Simulation summary

Q: What does PBEsol on HSE06 geometries give for a complex of arsenic substituting for nitrogen and iron substituting for gallium (As(N)–Fe(Ga)) in gallium nitride (charge +1, spin 2, about C3v symmetry, nucleus: N with 4 Ga at 1.97 to 2.00 Å, 2.66 Å from the atom with the most spin) (remark: may be spin-contaminated)?
A: The isotropic part of the nitrogen-14 hyperfine tensor is 0.58 MHz, the nitrogen-14 anisotropic hyperfine parameter (A∥ − a)/2 is 0.27 MHz, the ¹⁴N nuclear quadrupole coupling constant is 0.29 MHz and the spin-up minus spin-down electron count in the atom's Voronoi cell is 0.015 electrons.

Q: What does PBEsol on HSE06 geometries give for Si on Al's site next to a vacancy of Al in wurtzite AlN in P63mc (charge 0, spin 1, about C1 symmetry, nucleus: N with 3 Al at 1.86 to 1.89 Å, 3.51 Å from the atom with the most spin)?
A: The isotropic part of the nitrogen-14 hyperfine tensor is 10.3 MHz, the nitrogen-14 anisotropic hyperfine parameter (A∥ − a)/2 is 14.6 MHz, the ¹⁴N nuclear quadrupole coupling constant is 4.14 MHz and the spin-up minus spin-down electron count in the atom's Voronoi cell is 0.650 electrons.

Task: estimate the HSE06 result for a complex of a boron-on-nitrogen antisite and magnesium substituting for boron (B(N)–Mg(B)) in hexagonal boron nitride (at the measured lattice, charge 0, spin 1/2, about C1 symmetry, nucleus: N with 3 B at 1.44 to 1.45 Å, 3.15 Å from the atom with the most spin, mean of 2 alike).
Answer: isotropic part of the nitrogen-14 hyperfine tensor 3.55 MHz, nitrogen-14 anisotropic hyperfine parameter (A∥ − a)/2 1.18 MHz, ¹⁴N nuclear quadrupole coupling constant -0.12 MHz, asymmetry parameter η 0.24, spin-up minus spin-down electron count in the atom's Voronoi cell 0.022 electrons and local s-channel spin population (PAW-sphere projection) 0.001 electrons